First-principles data

Calculations on Na2MnSnSe4 (I-4) with r2SCAN+rVV10 yield a density of states effective mass for electrons of 0.51 mₑ, a CB effective density of states at room temperature of 9e+18 cm^-3, an energy separation to the next conduction band of the same spin of 0.14 eV, a hole effective mass m_p* of 4.6 mₑ, a hole density-of-states effective mass of 6.8 mₑ and a N_V (300 K) of 4.5e+20 cm^-3.

With r2SCAN+rVV10, we obtain for orthorhombic Cs2AgCdCl5 (Cmc21, orthorhombic) a density of states effective mass for electrons of 0.47 mₑ, a CB effective density of states at room temperature of 8.2e+18 cm^-3, an E_CB2 − E_CB1 of 0.49 eV, a hole effective mass m_p* of 4.7 mₑ, a hole density-of-states effective mass of 5.7 mₑ and a N_V (300 K) of 3.4e+20 cm^-3.

Calculations on monoclinic Li3NiCo2O6 (C2/m, monoclinic) with r2SCAN+U yield a density of states effective mass for electrons of 3.5 mₑ, a CB effective density of states at room temperature of 1.7e+20 cm^-3, an energy separation to the next conduction band of the same spin of 2.52 eV, an E_CBM(opposite spin) − E_CBM of 1.82 eV, a hole effective mass m_p* of 3.1 mₑ and a hole density-of-states effective mass of 3.4 mₑ.

With r2SCAN+U, we obtain for triclinic CoTi(PO4)2 (P1, triclinic) a density of states effective mass for electrons of 11 mₑ, a CB effective density of states at room temperature of 9.1e+20 cm^-3, an energy separation to the next conduction band of the same spin of 0.10 eV, an E_CBM(opposite spin) − E_CBM of 0.00 eV, a hole density-of-states effective mass of 13 mₑ and a N_V (300 K) of 1.2e+21 cm^-3.

Calculations on monoclinic InAl3N4 (Cm, monoclinic) with DFT (r2SCAN) yield a density of states effective mass for electrons of 0.26 mₑ, a CB effective density of states at room temperature of 3.3e+18 cm^-3, an E_CB2 − E_CB1 of 2.06 eV, a hole effective mass m_p* of 1.5 mₑ, a hole density-of-states effective mass of 3.6 mₑ and a N_V (300 K) of 1.7e+20 cm^-3.

Calculations on monoclinic Y2OS2 (P21/c, monoclinic) with DFT (r2SCAN) yield a density of states effective mass for electrons of 5.3 mₑ, a CB effective density of states at room temperature of 3e+20 cm^-3, an E_CB2 − E_CB1 of 0.00 eV, a hole effective mass m_p* of 1.2 mₑ, a hole density-of-states effective mass of 1.4 mₑ and a N_V (300 K) of 4.3e+19 cm^-3.

Calculations on Rb3Tl3CdF8 (R-3m) with DFT (r2SCAN) yield a density of states effective mass for electrons of 0.53 mₑ, a CB effective density of states at room temperature of 9.7e+18 cm^-3, an E_CB2 − E_CB1 of 0.21 eV, a hole effective mass m_p* of 14 mₑ, a hole density-of-states effective mass of 15 mₑ and a N_V (300 K) of 1.5e+21 cm^-3.

With DFT (r2SCAN), we obtain for Na2BaSr2Sn2 (R-3m) a density of states effective mass for electrons of 1.2 mₑ, a CB effective density of states at room temperature of 3.3e+19 cm^-3, an E_CB2 − E_CB1 of 0.14 eV, a hole effective mass m_p* of 0.86 mₑ, a hole density-of-states effective mass of 1.3 mₑ and a N_V (300 K) of 3.7e+19 cm^-3.

With DFT (r2SCAN), we obtain for alpha-LiAlO2 (R-3m) a density of states effective mass for electrons of 0.54 mₑ, a CB effective density of states at room temperature of 9.9e+18 cm^-3, an E_CB2 − E_CB1 of 1.87 eV, a hole effective mass m_p* of 1.9 mₑ, a hole density-of-states effective mass of 7.7 mₑ and a N_V (300 K) of 5.3e+20 cm^-3.

Calculations on monoclinic Rb2AuAsS4 (P21/m, monoclinic) with r2SCAN+rVV10 yield a density of states effective mass for electrons of 0.57 mₑ, a CB effective density of states at room temperature of 1.1e+19 cm^-3, an E_CB2 − E_CB1 of 0.85 eV, a hole effective mass m_p* of 1.2 mₑ, a hole density-of-states effective mass of 2.1 mₑ and a N_V (300 K) of 7.9e+19 cm^-3.

Calculations on rhombohedral Cs3Rb3ZnF8 (R-3m, rhombohedral) with DFT (r2SCAN) yield a density of states effective mass for electrons of 0.61 mₑ, a CB effective density of states at room temperature of 1.2e+19 cm^-3, an E_CB2 − E_CB1 of 1.94 eV, a hole effective mass m_p* of 50 mₑ, a hole density-of-states effective mass of 35 mₑ and a N_V (300 K) of 5.1e+21 cm^-3.

With r2SCAN+rVV10, we obtain for Fr2TlYBr6 (Fm-3m) a density of states effective mass for electrons of 2.0 mₑ, a CB effective density of states at room temperature of 7.2e+19 cm^-3, an E_CB2 − E_CB1 of 0.17 eV, a hole effective mass m_p* of 0.65 mₑ, a hole density-of-states effective mass of 1.5 mₑ and a N_V (300 K) of 4.7e+19 cm^-3.

Calculations on monoclinic Cu2Mg11O13 (C2/m, monoclinic) with DFT (r2SCAN) yield a density of states effective mass for electrons of 12 mₑ, a CB effective density of states at room temperature of 1e+21 cm^-3, an energy separation to the next conduction band of the same spin of 0.00 eV, a hole effective mass m_p* of 7.0 mₑ, a hole density-of-states effective mass of 7.9 mₑ and a N_V (300 K) of 5.5e+20 cm^-3.

Calculations on tetragonal K2YbMgAs2 (P-4m2, tetragonal) with r2SCAN+rVV10 yield a density of states effective mass for electrons of 0.50 mₑ, a CB effective density of states at room temperature of 8.9e+18 cm^-3, an E_CB2 − E_CB1 of 0.62 eV and a ΔE(VB1–VB2) of 0.00 eV.

With r2SCAN+rVV10, we obtain for Li3SbSe4 (I-42m) a density of states effective mass for electrons of 1.3 mₑ, a CB effective density of states at room temperature of 3.6e+19 cm^-3, an E_CB2 − E_CB1 of 1.09 eV, a hole effective mass m_p* of 1.2 mₑ, a hole density-of-states effective mass of 2.7 mₑ and a N_V (300 K) of 1.1e+20 cm^-3.

Calculations on orthorhombic Cs2RhOCl5 (Cmcm, orthorhombic) with r2SCAN+rVV10 yield a density of states effective mass for electrons of 19 mₑ, a CB effective density of states at room temperature of 2.2e+21 cm^-3, an energy separation to the next conduction band of the same spin of 0.00 eV, a hole effective mass m_p* of 28 mₑ, a hole density-of-states effective mass of 16 mₑ and a N_V (300 K) of 1.6e+21 cm^-3.

Calculations on tetragonal Mg5Te4S (I-4m2, tetragonal) with r2SCAN+rVV10 yield a density of states effective mass for electrons of 0.29 mₑ, a CB effective density of states at room temperature of 3.9e+18 cm^-3, an E_CB2 − E_CB1 of 0.60 eV, a hole effective mass m_p* of 1.0 mₑ, a hole density-of-states effective mass of 3.1 mₑ and a N_V (300 K) of 1.4e+20 cm^-3.

With DFT (r2SCAN), we obtain for rhombohedral Na2Pb(CO3)2 (R-3, rhombohedral) a density of states effective mass for electrons of 1.6 mₑ, a CB effective density of states at room temperature of 5.1e+19 cm^-3, an E_CB2 − E_CB1 of 1.35 eV, a hole effective mass m_p* of 5.7 mₑ, a hole density-of-states effective mass of 14 mₑ and a N_V (300 K) of 1.4e+21 cm^-3.

Calculations on trigonal KSrYCl6 (P-31c, trigonal) with r2SCAN+rVV10 yield a density of states effective mass for electrons of 6.9 mₑ, a CB effective density of states at room temperature of 4.6e+20 cm^-3, an E_CB2 − E_CB1 of 0.00 eV, a hole effective mass m_p* of 5.1 mₑ, a hole density-of-states effective mass of 8.2 mₑ and a N_V (300 K) of 5.8e+20 cm^-3.

With r2SCAN+rVV10, we obtain for orthorhombic RbLaCdS3 (Cmcm, orthorhombic) a density of states effective mass for electrons of 0.36 mₑ, a CB effective density of states at room temperature of 5.4e+18 cm^-3, an E_CB2 − E_CB1 of 0.45 eV, a hole effective mass m_p* of 2.7 mₑ, a hole density-of-states effective mass of 6.0 mₑ and a N_V (300 K) of 3.7e+20 cm^-3.

Calculations on triclinic CrNbF6 (P-1, triclinic) with r2SCAN+U yield a density of states effective mass for electrons of 9.8 mₑ, a CB effective density of states at room temperature of 7.7e+20 cm^-3, an energy separation to the next conduction band of the same spin of 0.00 eV, a hole effective mass m_p* of 24 mₑ, a hole density-of-states effective mass of 15 mₑ and a N_V (300 K) of 1.5e+21 cm^-3.

With r2SCAN+rVV10, we obtain for monoclinic LiCaAcSe3 (P21/m, monoclinic) a density of states effective mass for electrons of 0.87 mₑ, a CB effective density of states at room temperature of 2e+19 cm^-3, an E_CB2 − E_CB1 of 0.27 eV, a hole effective mass m_p* of 0.98 mₑ, a hole density-of-states effective mass of 1.2 mₑ and a N_V (300 K) of 3.2e+19 cm^-3.

With DFT (r2SCAN), we obtain for monoclinic Ca3Y2UN6 (C2/m, monoclinic) a density of states effective mass for electrons of 6.4 mₑ, a CB effective density of states at room temperature of 4e+20 cm^-3, an E_CB2 − E_CB1 of 0.33 eV, a hole effective mass m_p* of 4.6 mₑ, a hole density-of-states effective mass of 8.1 mₑ and a N_V (300 K) of 5.8e+20 cm^-3.

With r2SCAN+U, we obtain for LiV4OF11 (P1) a density of states effective mass for electrons of 6.8 mₑ, a CB effective density of states at room temperature of 4.5e+20 cm^-3, an energy separation to the next conduction band of the same spin of 0.25 eV, an E_CBM(opposite spin) − E_CBM of 1.37 eV, a hole effective mass m_p* of 6.3 mₑ and a hole density-of-states effective mass of 7.5 mₑ.

With r2SCAN+rVV10, we obtain for C11H14N4O5 (P-1) a density of states effective mass for electrons of 7.0 mₑ, a CB effective density of states at room temperature of 4.6e+20 cm^-3, an E_CB2 − E_CB1 of 0.02 eV, a hole effective mass m_p* of 7.7 mₑ, a hole density-of-states effective mass of 7.9 mₑ and a N_V (300 K) of 5.6e+20 cm^-3.

Calculations on triclinic C9H11FN6O2 (P-1, triclinic) with r2SCAN+rVV10 yield a density of states effective mass for electrons of 4.3 mₑ, a CB effective density of states at room temperature of 2.3e+20 cm^-3, an E_CB2 − E_CB1 of 0.00 eV, a hole effective mass m_p* of 14 mₑ, a hole density-of-states effective mass of 9.5 mₑ and a N_V (300 K) of 7.3e+20 cm^-3.

With DFT (r2SCAN), we obtain for tetragonal TlYV2O8 (I-4m2, tetragonal) a density of states effective mass for electrons of 1.5 mₑ, a CB effective density of states at room temperature of 4.6e+19 cm^-3, an E_CB2 − E_CB1 of 1.33 eV, a hole effective mass m_p* of 4.3 mₑ, a hole density-of-states effective mass of 4.3 mₑ and a N_V (300 K) of 2.3e+20 cm^-3.

Calculations on orthorhombic LaTbS3 (Pnma, orthorhombic) with DFT (r2SCAN) yield a density of states effective mass for electrons of 0.46 mₑ, a CB effective density of states at room temperature of 7.9e+18 cm^-3, an E_CB2 − E_CB1 of 0.48 eV, a hole effective mass m_p* of 1.0 mₑ, a hole density-of-states effective mass of 2.3 mₑ and a N_V (300 K) of 8.9e+19 cm^-3.

With r2SCAN+rVV10, we obtain for Cs2NaSmCl6 (Fm-3m) a density of states effective mass for electrons of 3.7 mₑ, a CB effective density of states at room temperature of 1.8e+20 cm^-3, an E_CB2 − E_CB1 of 0.00 eV, a hole effective mass m_p* of 2.5 mₑ, a hole density-of-states effective mass of 9.1 mₑ and a N_V (300 K) of 6.9e+20 cm^-3.

With r2SCAN+rVV10, we obtain for triclinic CuIBr3 (P-1, triclinic) a density of states effective mass for electrons of 2.3 mₑ, a CB effective density of states at room temperature of 8.5e+19 cm^-3, an energy separation to the next conduction band of the same spin of 0.27 eV, a hole effective mass m_p* of 3.4 mₑ, a hole density-of-states effective mass of 5.5 mₑ and a N_V (300 K) of 3.2e+20 cm^-3.

Calculations on Li2VP2O7 (P-1) with r2SCAN+U yield a density of states effective mass for electrons of 0.56 mₑ, a CB effective density of states at room temperature of 1.1e+19 cm^-3, an energy separation to the next conduction band of the same spin of 0.34 eV, a hole density-of-states effective mass of 24 mₑ, a N_V (300 K) of 3e+21 cm^-3 and an E(VB) − E(VB−1) in the spin channel of the valence-band maximum of 0.00 eV.

Calculations on orthorhombic Sr2Fe3O3Se2 (Pbam, orthorhombic) with DFT (r2SCAN) yield a density of states effective mass for electrons of 7.5 mₑ, a CB effective density of states at room temperature of 5.2e+20 cm^-3, an energy separation to the next conduction band of the same spin of 0.02 eV, a hole effective mass m_p* of 26 mₑ, a hole density-of-states effective mass of 14 mₑ and a N_V (300 K) of 1.4e+21 cm^-3.